Simulation summary

TaSiC2 (space group P3m1), (11-20) surface, 9.7 Å film; DFT-PBE; surface energy 1.82 J/m2
Si2N2O (space group Cmc21); DFT-PBEsol; calculated smallest direct gap 4.939 eV
Nb (space group Im-3m), neutral C interstitial, 32-atom cell; DFT-PBEsol; density of states within about 0.4 eV of the Fermi level 1.134 states/eV per atom
GaAl5PAs5 (space group Pm, no. 6); DFT-PBE; hole mass (harmonic mean over directions) 0.217 m_e
wurtzite aluminum arsenide (space group P63mc, no. 186), V_Al[0], 48-atom host supercell, As-rich regime; DFT (LDA); formation energy 3.29 eV
YScAlN3 (space group Pm, no. 6); DFT-PBE; lattice constant a 5.645 Å; lattice constant b 3.180 Å; lattice constant c 7.876 Å
YTaW4 (space group F-43m, no. 216), Zr_Ta, 1 out of 4; revTPSS (remark: doubtful: it includes the strain energy of another functional's geometry); substitution energy -0.41 eV
RuNiAl2 (space group P4/mmm, no. 123), Fe_Ni, x_Fe = 12.5%; DFT-PBEsol; lattice constant a 2.960 Å; lattice constant c 5.709 Å; mean distance from the doped site to its 14 nearest neighbours 2.686 Å; change in volume per atom -0.173 %
SnSi3 (space group P2/m, no. 10); DFT (r2SCAN); shortest distance between two atoms other than H 2.334 Å
SrAl4 (space group I4/mmm, no. 139), Na_Sr, 1 out of 5; DFT-PBE (remark: doubtful: it includes the strain energy of another functional's geometry); substitution energy 1.53 eV
Rh2SiGe (010) (space group Pmc21, no. 26), 19.3 Å slab; DFT (r2SCAN); work function 4.54 eV
CuPt-ordered Ga2PAs (11-20), 6.0 Å slab; PBE+D3(BJ)+SOC; electron affinity 4.79 eV
SiGe (space group Pnma, no. 62); HSEsol (remark: doubtful: the step to a band edge, which was taken from another method's bands, may not hold here); calculated band gap 0.83 eV [measured: Si0.5Ge0.5 (alloy, amorphous): optical gap 1.45 eV (film, hydrogenated a-Si,Ge:H, about 50 at.% Ge, glow discharge, Tauc plot)]
YNi2B2C (space group I4/mmm); DFT (r2SCAN); density of states within about 0.4 eV of the Fermi level 0.377 states/eV per atom
GeSiO4 (001) (space group P-421m, no. 113), 11.2 Å slab; DFT-PBE (remark: doubtful: it includes the strain energy of another functional's geometry); surface energy 2.26 J/m2
SrAu5 (space group P6/mmm, no. 191), V_Au[0] (6-fold site), supercell size: 36 atoms; PBE+D3(BJ); density of states within about 0.4 eV of the Fermi level 0.343 states/eV per atom